First-principles data

According to r²SCAN, tetragonal LiCeIrSi₂ [#129] has a max. atomic moment of 0.69 μB, a saturation magnetisation μ_0M_s of 0.00 T, a magnitude of the spin polarisation of the Fermi-level density of states of 0.0 % and a FM stabilisation energy against the most favourable competing order of -15 meV per magnetic atom.

At the r²SCAN level, hexagonal Ta₅Ge₃N [#193] shows a net magnetic moment μ of 0.00 μB per atom.

At the rev-vdW-DF2 level, monoclinic PdTaNbS₆ [#8] shows a net magnetic moment μ of 0.00 μB per atom.

According to GGA-PBE, orthorhombic TiPt₂ [#65] has a mass per unit volume of 15.66 g/cm3, a formation energy with respect to competing phases of 52 meV/atom, a cohesive energy Ec of 6.32 eV atom⁻¹ and an electronic density of states at the Fermi level N(EF) of 0.81 per eV per atom.

According to HSE, rhombohedral CsRbO [#160] has an E_f of -0.87 eV atom⁻¹.

According to r²SCAN, hexagonal Fe₅Co₄Ga [#194] has a net magnetic moment μ of 0.00 μB per atom.

At the r²SCAN level, hexagonal SrZnSi₂N₄ [#190] shows a band gap change under 1% in-plane tensile strain of -47 meV.

According to r2SCAN+rVV10, tetragonal RbSr₂Cl₅ [#140] has an E_f of -2.76 eV atom⁻¹.

According to r2SCAN+rVV10, monoclinic RbMnO₂ [#12] has a mass per unit volume of 5.11 g/cm3 and a cohesive energy Ec of 4.41 eV atom⁻¹.

According to HSE, monoclinic CaBe(CO₃)₂ [#5] has a mean atomic volume of 13.8 Å3/atom.

According to GGA-PBE, tetragonal Cu₃FeS₄ [#121] has a mass per unit volume of 4.37 g/cm3, a formation energy with respect to competing phases of 16 meV/atom, a cohesive energy Ec of 3.76 eV atom⁻¹ and an electronic density of states at the Fermi level N(EF) of 0.52 per eV per atom. When Cu3FeS4 (idaite) is measured, the density is 4.2 g/cm³ (specific gravity).

According to r2SCAN+rVV10, orthorhombic RbFe₂Se₂S [#63] has a mean atomic volume of 25.0 Å3/atom.

According to r2SCANh, monoclinic Li₂CaBeN₂ [#14] has an E_f of -0.76 eV atom⁻¹.

According to r2SCAN+rVV10, orthorhombic Sr₂Ni₂GeP [#62] (remark: the magnetic order is undecided) has a max. atomic moment of 0.21 μB, a saturation magnetisation μ_0M_s of 0.05 T and a magnitude of the spin polarisation of the Fermi-level density of states of 27 %.

According to r²SCAN, IrB [P63/mmc] has an E_f of -0.22 eV atom⁻¹.

According to r2SCANh, elpasolite K₂NaAlH₆ has a mean atomic volume of 13.0 Å3/atom.

At the r2SCAN0 level, orthorhombic ordered Na₀.₅Li₀.₅BF₄ [#38] shows a theoretical energy band gap of 12.13 eV.

At the r²SCAN level, triclinic Mg₂Be₅Se₂I₁₀ [#1] shows a mean atomic volume of 31.7 Å3/atom.

At the GGA-PBE level, ZrVW [P3m1] shows a net magnetic moment μ of 0.00 μB per atom.

According to r²SCAN, tetragonal Mn₆Ru₂Au [#139] has a mean atomic volume of 14.4 Å3/atom.

At the r2SCAN+rVV10 level, hexagonal CoTe [#194] shows an E_f of -0.06 eV atom⁻¹. As measured, it has a formation enthalpy of -37.6 kJ/mol (NiAs type, 298 K).

According to r²SCAN, tetragonal CaB₂C₂ [#140] (treated as non-magnetic) has a theoretical minimum vertical gap between the valence and conduction bands of 1.03 eV.

According to r²SCAN, cubic Lu₂FeNi₃Al₂ [#224] has a net magnetic moment μ of 0.00 μB per atom.

According to the learned potential PET-OMATPES, at its own relaxed structure and not DFT's, cubic Cs₂NiAlO₄ [#216] has a MLIP-relaxed volume of 17.71 Å3/atom, a MLFF-predicted E_form after MLFF relaxation of -1.925 eV atom⁻¹ and an energy relative to competing phases from a machine-learning potential at its own optimized geometries of 131 meV/atom.

According to r²SCAN, hexagonal TiMn₂AlC₂ [#194] has a mean atomic volume of 10.9 Å3/atom.

At the GGA-PBE level, tetragonal ZrGeSb [#129] shows a mean atomic volume of 21.4 Å3/atom.

According to r²SCAN, Cu2SiTe3 [Imm2] has an E_f of -0.11 eV atom⁻¹.

According to r²SCAN, orthorhombic V₃AsN [#63] (treated as non-magnetic) has a bulk modulus of 202 GPa.

According to r²SCAN, CaCoGa5 [P4/mmm] has a G of 54 GPa and an elastic modulus (E) of 132 GPa.

According to r²SCAN, half-Heusler MnNiSb has a max. atomic moment of 3.88 μB, a saturation magnetisation μ_0M_s of 0.93 T, a magnitude of the spin polarisation of the Fermi-level density of states of 56 % and a FM stabilisation energy against the most favourable competing order of 162 meV per magnetic atom. Measurements on it find an ordered moment of 3.85 μB (half-Heusler, for Mn, spin moment only, XMCD sum rules) and a saturation magnetisation of 0.842 T (C1_b half-Heusler).

According to GGA-PBE, orthorhombic CaNi₂B₆ [#71] (treated as non-magnetic) has a G of 111 GPa and an elastic modulus (E) of 281 GPa.

At the r²SCAN level, trigonal LiIr₂P₂ [#152] shows a mean atomic volume of 16.9 Å3/atom.